rev-vdW-DF2 predicts that 2-atom Bi cluster on a free-standing MoS2 monolayer with 1/16 of the top-layer S atoms removed (no chemical reaction with the support) (remark: the same calculation in r2SCAN+rVV10 missed its lab check; the flat form isn't level) has an energy of the non-flat (heaped or upright) geometry referenced to the flat-lying geometry of 0.30 eV.

r2SCAN+rVV10 gives a 6-atom Nb cluster on TiN(111) terminated by a complete NH layer at the positions of the next N layer (no chemical reaction with the support) (remark: this method missed its lab check; a larger cell may hold a lower, longer shape; rests on an intact structure that is metastable against reacting with the surface; an idealized termination; the flat form isn't level) an energy of the non-flat (heaped or upright) geometry referenced to the flat-lying geometry of -3.47 eV.

rev-vdW-DF2 predicts that a 6-atom Mn cluster adsorbed on Si(111) whose top Si atoms each carry one CH3 (no chemical reaction with the support) (remark: the same calculation in r2SCAN+rVV10 missed its lab check; may include a change of the surface itself; rests on an intact structure that is metastable against reacting with the surface; the program warned about an electronic state; its magnetic state differs between methods; the flat form isn't level) has an energy of the non-flat (heaped or upright) geometry referenced to the flat-lying geometry of -0.77 eV.

rev-vdW-DF2 gives Pd_5 cluster on 1L-MoTe2 (no chemical reaction with the support) (remark: the same calculation in r2SCAN+rVV10 missed its lab check) an energy of the non-flat (heaped or upright) geometry referenced to the flat-lying geometry of -0.08 eV.